According to r2SCAN+rVV10, Hf2VS3Te3 (P3m1) (on the lattice of Hf2NbS3Te3) (remark: without LO-TO splitting) has an ω_max(Γ) of 317 cm⁻¹.

According to r2SCAN, Cs2K2ZnBiP (R3m) has a formation energy from the elements of -0.5 eV atom⁻¹.

At the HSE06 level, Cu4SiGeTe6 (Cm) shows a calculated bandgap of 0.0 eV.

At the PBEsol level, ordered Sn0.5Si0.125Ge0.375 (R3m) shows a formation energy from the elements of 0.1 eV atom⁻¹.

According to HSE12s, AgZrGe2 (P4/nmm) has a lowest zone-centre optic mode frequency (negative when imaginary) of 76.76 cm⁻¹.

At the r2SCAN level, AlInSc2N4 (Pm) (+1.5% biaxial strain parallel to (010)) shows a distance from In to its farthest first-shell neighbor of 2.233 Å and a lattice strain Δd/d_0 of the (010) planes of -1.345 %.

At the r2SCAN+rVV10 level, SnAlAgS4 (I-4) shows a volume of 24 Å3/atom.

At the mTASK level, Al5PBi2Sb2 (Imm2) shows an electron effective mass m* of 0.22 m_0.

At the RPA@r2SCAN level, NiTiHfSi3 (Amm2) shows a formation energy from the elements of -0.4 eV atom⁻¹.

According to r2SCAN, WV4Nb (F-43m) has a lowest zone-centre optic mode frequency (negative when imaginary) of 165.1 cm⁻¹.

According to r2SCAN, Ni4Mg2AsP3 (Amm2) has a volume of 14 Å3/atom.

At the LDA+SOC level, Y3AsS2 (P-3m1) (keeping the Sc3AsS2 lattice) shows a density of states N(E) averaged over approximately E_F ± 0.2 eV of 0.323 states/eV per atom.

According to PBEsol, BaCaZn2Ge2 (P-3m1) has a calculated bandgap of 0.0 eV.

At the LDA level, wurtzite BP (P63mc) (+1.6% uniaxial strain along [0001], other dimensions held) shows a ΔE vs. the undeformed cell of 3.797 meV atom⁻¹ and a longitudinal stress in uniaxial tension (+) or compression (−) of 7.366 GPa.

At the LDA level, Ag2CdGeTe4 (I-42m) shows a Voigt–Reuss–Hill shear modulus of 12.86 GPa, a VRH Young's modulus of 35.65 GPa, an elastic stiffness c11 of 62.47 GPa, an elastic stiffness c12 of 46.56 GPa, an elastic stiffness c13 of 46.99 GPa and an elastic stiffness c33 of 61.29 GPa.

At the TM level, TaSi (I41md) shows a density of states N(E) averaged over approximately E_F ± 0.2 eV of 0.836 states/eV per atom and an average v_F of 2.418 10⁵ m/s.

According to PET-OMAD-S+D3(BJ) (machine-learned potential), HgZn2CdSeTe3 (Cm) (+2% biaxial strain parallel to (001)) (remark: without LO-TO splitting) has an ω_max(Γ) of 197 cm⁻¹.

According to OFR2, Zn2In (R-3m) has a formation energy from the elements of 0.2 eV atom⁻¹.

At the LDA level, Ga2Sc6N (Fm-3m) ((001) biaxial strain, ε_∥ = +1%, ε_⊥ = 0) shows a density of states N(E) averaged over approximately E_F ± 0.2 eV of 0.868 states/eV per atom.

At the PET-OMAD-S (machine-learned potential) level, Zn2Cd2SSe3 (P3m1) shows an elastic stiffness c44 of 16.70 GPa, a polycrystalline Poisson's ratio ν (Hill average) of 0.344, a longitudinal sound velocity v_l (polycrystalline) of 3.979 km/s, a polycrystalline transverse sound velocity of 1.938 km/s and a Debye temperature from elastic wave velocities of 223.7 K.

At the PBEsol level, Pt2YCa (Amm2) shows a density of states N(E) averaged over approximately E_F ± 0.2 eV of 0.443 states/eV per atom, an average v_F of 5.161 10⁵ m/s, a Voigt–Reuss–Hill shear modulus of 33.00 GPa, a VRH Young's modulus of 88.17 GPa, an unscreened plasma energy averaged over polarisation directions of 4.212 eV and a product of resistivity and electron mean free path, averaged over directions of 17.01 10⁻¹⁶ Ω m².

At the GW (G0W0@PBEsol) level, gamma-H2CdO2 (+2% biaxial strain parallel to (001)) shows a calculated smallest direct gap of 3.435 eV.

According to r2SCAN+D3(BJ), t-zirconia (applied [100]–[001] shear of +3%) has a ΔE vs. the undeformed cell of 1.058 meV atom⁻¹ and a σ_shear of 0.993 GPa.

According to LDA, HfSnSi2CGe3 (Cm) (remark: doubtful: it includes the strain energy of another functional's geometry) has a formation energy from the elements of 0.2 eV atom⁻¹.